First-principles data

| compound | space group | case | functional | remark | result |
|---|---|---|---|---|---|
| Si-Ge bond oxidation in SiGe (modeled as a Si(OH)2F-GeH3 cluster) by peracetic acid (PAA) in aqueous solution | - | 3 further explicit waters, etchant at 1 mol/L, multistep oxidation | r2SCAN-D4/SMD//B3LYP-D4 | this method missed its lab check | free energy of the pre-reaction complex with respect to the isolated reactants at 25 °C 14.6 kJ/mol; ΔG‡(TS1) vs. separated reactants (Si–O formation + H transfer, 25 °C) 40.3 kJ/mol; relative Gibbs energy of the intermediate adduct (25 °C, separated reactants taken as zero) 31.5 kJ/mol; G(TS2) − G(separated reactants) at 25 °C (TS2: Ge–O formation, Si–Ge and O–O cleavage, H transfer) 22.1 kJ/mol; Gibbs free energy of the product complex relative to the separated reactants at 25 °C -451.7 kJ/mol |
| wurtzite AlN | P63mc | Pt on Al's site, charge -2, spin 1/2, about C1 symmetry, nucleus: Al with 4 N at 1.80 to 1.91 Å, 3.0 Å from the atom with the most spin | r2SCAN on HSE06 geometries | - | ²⁷Al CQ -6.61 MHz; integrated spin magnetization in the atom's Voronoi volume 0.011 electrons |